HfTa<sub>2</sub>Nb<sub>2</sub>C<sub>5</sub> (R-3m, rhombohedral), neutral vacancy on the Hf sublattice (V<sub>Hf</sub>), 40-atom cell
functional: HSE06 hybrid DFT
D(E) averaged from about 0.4 eV below to about 0.4 eV above E<sub>F</sub>: 0.254 states/eV per atom

Ba<sub>2</sub>RuRhGe<sub>2</sub> (P-4m2, tetragonal)
functional: DFT-LDA
D(E) averaged from about 0.4 eV below to about 0.4 eV above E<sub>F</sub>: 0.587 states/eV per atom

Mo3VTe8 (Pmm2), neutral V interstitial, 24-atom cell
functional: HSE12
remark: doubtful
net spin magnetization integrated over the cell: 1.024 μB
highest spin moment of any atom: 1.920 μB

TaVSi2As2 (P4mm), W substituting for V, 1 in 4
functional: GGA-PBEsol
D(E) averaged from about 0.4 eV below to about 0.4 eV above E<sub>F</sub>: 0.294 states/eV per atom

(100)-oriented BaPdAlSi2 surface (I-4m2, no. 119), 6.4 Å film
functional: r2SCAN meta-GGA
avg. NN distance r<sub>NN</sub>: 2.683 Å
height difference between the highest and lowest nuclei in the film: 4.905 Å
shortest interatomic contact: 2.439 Å

LaScTl2Se4 (P2/m), neutral Sc vacancy, 32-atom cell
functional: r2SCAN+rVV10
theoretical largest gap near E<sub>F</sub>: 1.150 eV
theoretical energy gap between occupied and unoccupied states: 0.000 eV

(100) LaZrNbN<sub>3</sub> surface (P2<sub>1</sub>/m, monoclinic), 11.2 Å film
functional: HSE06 hybrid DFT
theoretical bandgap energy: 0.00 eV

La<sub>3</sub>Ga<sub>3</sub>Al<sub>8</sub> (Immm, orthorhombic), Sn-for-Ga substitution (Sn<sub>Ga</sub>) (10-fold site), 1 in 9
functional: HSE06 hybrid DFT
D(E) averaged from about 0.4 eV below to about 0.4 eV above E<sub>F</sub>: 0.298 states/eV per atom